First-principles data

At the vdW-DF-C09 level, Al4GaN5 (I-4m2) shows an electron band mass of 0.38 m₀.
According to HISS, cubic barium cerium plutonium oxide Ba<sub>2</sub>CePuO<sub>6</sub> (Fm-3m, cubic) has an electron band mass of 1.58 m₀.
According to DFT (r2SCAN), rhombohedral lead tin magnesium telluride Pb<sub>3</sub>SnMgTe<sub>5</sub> (R3m, rhombohedral) has an electron band mass of 0.16 m₀.
According to DFT (PBEsol), baddeleyite-type TaNO (at 20 GPa) has an electron band mass of 0.65 m₀.
At the mTASK level, hexagonal tungsten molybdenum selenide W<sub>2</sub>MoSe<sub>6</sub> (P-6m2, hexagonal) (at 2 GPa) shows an electron band mass of 0.73 m₀.
At the revTPSS level, Al2Ti2O7 (C2/c) shows an electron band mass of 2.50 m₀.
At the DFT-LDA level, C6H9N3S2 (P21) shows an electron band mass of 1.81 m₀.
According to DFT (r2SCAN), vacancy-ordered double perovskite cesium tellurium bromide has an electron band mass of 0.46 m₀.
At the DFT-LDA level, C4H8N3O4As (P1) (at 2 GPa) (remark: doubtful) shows an electron band mass of 2.22 m₀.
According to DFT (r2SCAN), rocksalt cesium fluoride (Fm-3m, cubic) has an electron band mass of 0.42 m₀.
At the DFT (PBEsol) level, monoclinic indium aluminum gallium phosphide In<sub>6</sub>Al<sub>3</sub>GaP<sub>10</sub> (Pm, monoclinic) (-4.5% biaxial strain in the (100) plane) shows an electron band mass of 0.38 m₀.
At the rVV10 level, C5H5FIN (P21/m) (remark: doubtful) shows an electron band mass of 2.02 m₀.
According to optPBE-vdW, triclinic C<sub>18</sub>H<sub>10</sub>F<sub>3</sub>NO<sub>6</sub>S<sub>4</sub> (P-1, triclinic) (at 1 GPa) has an electron band mass of 6.63 m₀.
At the DFT (PBEsol) level, ZnS (P63mc) (at 10 GPa) shows an electron band mass of 0.19 m₀. When ZnS (phase not stated) at ambient pressure is measured, the electron mass is 0.28 m_e (300 K).
At the SG4 level, monoclinic Cs<sub>4</sub>CdZnSn<sub>2</sub> intermetallic (C2/m, monoclinic) shows an electron band mass of 0.51 m₀.
According to r²SCAN+D3(BJ), orthorhombic scandium indium telluride ScInTe<sub>3</sub> (Cmc2<sub>1</sub>, orthorhombic) has an electron band mass of 0.48 m₀.
According to hybrid DFT (HSE06), monoclinic Si<sub>2</sub>H<sub>2</sub>Cl<sub>4</sub> (P2<sub>1</sub>/c, monoclinic) (+0.5% uniaxial strain along [001]) (remark: doubtful) has an electron band mass of 1.68 m₀.
According to r²SCAN+rVV10, triclinic C<sub>4</sub>H<sub>15</sub>B<sub>11</sub>Br<sub>6</sub>Pb (P-1, triclinic) has an electron band mass of 0.98 m₀.
At the DFT-LDA level, rhombohedral TiSHCl (R3m, rhombohedral) (-1.6% biaxial strain in the (0001) plane) shows an electron band mass of 1.05 m₀.
At the r²SCAN+rVV10 level, orthorhombic germanium monoxide (Cmce, orthorhombic) shows an electron band mass of 0.39 m₀.
At the DFT-LDA level, monoclinic C<sub>4</sub>H<sub>10</sub>N<sub>2</sub>S<sub>4</sub> (P2<sub>1</sub>/c, monoclinic) (+3% shear strain between [010] and [001]) shows an electron band mass of 1.29 m₀.
At the hybrid DFT (HSE06) level, cubic H<sub>8</sub>N<sub>2</sub>ClF (F-43m, cubic) (at 5 GPa) shows an electron band mass of 0.44 m₀.
At the HSE06+D3(BJ) level, orthorhombic lithium calcium chloride LiCaCl<sub>3</sub> (Cmc2<sub>1</sub>, orthorhombic) shows an electron band mass of 0.47 m₀.
According to DFT (PBEsol), rhombohedral Cd<sub>3</sub>Zn<sub>2</sub>S<sub>3</sub>Se<sub>2</sub> (R3m, rhombohedral) has an electron band mass of 0.09 m₀.